{"formula": "ordered AlP₀.₅As₀.₅", "sg": "R3m, No. 160", "case": "+1.5% biaxial strain in the (0001) plane", "xc": "GFN1-xTB (tight binding)", "strain-induced change in total energy [meV/atom]": 4.211, "average of the two in-plane principal stresses (tension taken as positive) [GPa]": 2.042}
{"formula": "ordered Ga₀.₆₂₅Al₀.₃₇₅N", "sg": "Cm, No. 8", "case": "+1.2% biaxial strain in the (001) plane", "xc": "DFT-PBE", "theoretical Eg^dir [eV]": 2.388}
{"formula": "AgZr", "sg": "R-3m, No. 166", "xc": "MEAM (force field)", "bulk modulus B [GPa]": 95}
{"formula": "GeMn₂SiSm₃", "sg": "Pbcm, No. 57", "xc": "DFT-PBE", "formation energy per atom [eV per atom]": -0.38}
{"formula": "GaLaO₄Sr", "sg": "I4mm, No. 107", "case": "+1% uniaxial strain along [110]", "experiment": "unstrained GaLaO4Sr (K2NiF4 type, I4/mmm): density 6.388 g/cm³", "xc": "DFT-PBEsol", "a-axis length [Å]": 3.857, "length of lattice vector c [Å]": 12.44, "mass per unit volume [g/cc]": 6.463, "mean distance to the closest neighbouring atom [Å]": 2.102, "minimum first-shell coordination distance d_min of Sr [Å]": 2.402, "longest Sr–neighbour distance in the first coordination sphere [Å]": 2.765}
{"formula": "2H-CSi", "sg": "P6₃mc, No. 186", "case": "-0.75% biaxial strain in the (0001) plane", "experiment": "unstrained CSi (2H, P63mc): band gap 3.2 eV", "xc": "PBE0@PBE", "theoretical electronic band gap [eV]": 3.73}
{"formula": "Ta", "sg": "Im-3m", "xc": "BLYP", "density of states within about 0.2 eV of the Fermi energy [states/eV per atom]": 1.434, "mean magnitude of the group velocity on the Fermi surface [10⁵ m/s]": 5.698}
{"formula": "hexagonal close-packed Mg", "case": "+1.5% uniaxial strain along [11-20]", "experiment": "unstrained Mg (hcp, P63/mmc): highest zone-centre phonon 7.23 THz (290 K, Γ3+ mode, from force-constant fit to measured phonon data)", "xc": "MACE-MPA-0 (machine-learned potential)", "remark": "without LO-TO splitting", "highest-frequency Γ mode without LO–TO splitting [cm^-1]": 223}
{"formula": "Pb2CaMoO6", "sg": "Fm-3m", "xc": "revTPSS", "formation energy per atom [eV per atom]": -1.79}
{"formula": "cubic Laves phase Al₂Dy", "xc": "DFT-PBE", "remark": "not the ground state", "formation energy per atom [eV per atom]": -0.51}
{"formula": "InP", "case": "+1% biaxial strain in the (001) plane", "experiment": "unstrained InP (F-43m): electron mass 0.077 m_e (conductivity)", "xc": "PBE+D4", "electron effective mass m* [m_e]": 0.05}
{"formula": "LiPt6Pd", "sg": "P4/mmm", "case": "-2% uniaxial strain along [001]", "xc": "vdW-DF-cx", "density of states within about 0.2 eV of the Fermi energy [states/eV per atom]": 1.060}
{"formula": "BSiSnZr₆", "sg": "P-62c, No. 190", "xc": "WC", "remark": "doubtful", "density of states within about 0.4 eV of the Fermi energy [states/eV per atom]": 0.719}
{"formula": "CoMo₂S₄", "sg": "C2/m, No. 12", "case": "+1.5% biaxial strain in the (001) plane, other dimensions held", "xc": "DFT-PBEsol", "density of states within about 0.2 eV of the Fermi energy [states/eV per atom]": 0.539, "strain-induced change in total energy [meV/atom]": 6.070, "average of the two in-plane principal stresses (tension taken as positive) [GPa]": 4.525}
{"formula": "PdSi", "sg": "Fm-3m, No. 225", "case": "at 1.5 GPa", "xc": "DFT-r2SCAN", "remark": "doubtful: it includes the strain energy of another functional's geometry", "enthalpy relative to the Pnma phase [meV/atom]": 496.8}
{"formula": "cubic SrRuO3", "sg": "Pm-3m", "case": "at 2.5 GPa", "experiment": "SrRuO3 (GdFeO3-type orthorhombic perovskite, Pnma) at ambient pressure: saturation moment per atom 0.32 μB (approximate)", "xc": "DFT-PBEsol", "magnetic moment per atom [μ_B/atom]": 0.27}
{"formula": "ordered Mg₀.₂₅Cd₀.₂₅Zn₀.₅Te", "sg": "Cm, No. 8", "case": "-0.75% biaxial strain in the (001) plane", "xc": "DFT-PBEsol", "strain-induced change in total energy [meV/atom]": 0.746, "average of the two in-plane principal stresses (tension taken as positive) [GPa]": -0.470}
{"formula": "CNTaZr", "sg": "P4/mmm, No. 123", "xc": "PET-OMat-S (machine-learned potential)", "arithmetic mean of the Voigt and Reuss shear moduli [GPa]": 158.4, "modulus of elasticity (Hill average) [GPa]": 397.9, "second-order elastic constant C11 [GPa]": 490.5, "second-order elastic constant C12 [GPa]": 231.0, "second-order elastic constant C13 [GPa]": 123.5, "second-order elastic constant C33 [GPa]": 518.7}
{"formula": "BIn₂Sb₃", "sg": "Imm2, No. 44", "case": "+2.4% uniaxial strain along [001]", "xc": "DFT-PBEsol", "density of states within about 0.2 eV of the Fermi energy [states/eV per atom]": 0.088, "strain-induced change in total energy [meV/atom]": 3.032, "σ_uniaxial (tensile > 0) [GPa]": 1.453}
{"formula": "Au4OS", "sg": "P-43m", "xc": "MACE-MPA-0 (machine-learned potential)", "second-order elastic constant C11 [GPa]": 70.03, "second-order elastic constant C12 [GPa]": 65.79, "second-order elastic constant C44 [GPa]": -1.12}
{"formula": "wurtzite AlN", "sg": "P63mc", "case": "+2% biaxial strain in the (0001) plane", "experiment": "unstrained AlN (hexagonal, P63mc): band gap 5.9 eV (293 K)", "xc": "DFT-r2SCAN", "theoretical electronic band gap [eV]": 4.45}
{"formula": "ScLuIn2O6", "sg": "P-3m1", "xc": "MACE-MPA-0 (machine-learned potential)", "formation energy per atom [eV per atom]": -2.65}
{"formula": "Al₄Co₂Ti", "sg": "Cm, No. 8", "case": "-1.5% uniaxial strain along [001]", "xc": "DFT-PBEsol", "density of states within about 0.2 eV of the Fermi energy [states/eV per atom]": 0.683, "strain-induced change in total energy [meV/atom]": 1.235, "σ_uniaxial (tensile > 0) [GPa]": -1.666}
{"formula": "ordered Zr₀.₂₅Hf₀.₇₅Si", "sg": "Pm, No. 6", "case": "+2.4% biaxial strain in the (001) plane", "xc": "PET-OMat-S (machine-learned potential)", "mean atomic volume [A^3/atom]": 17.8}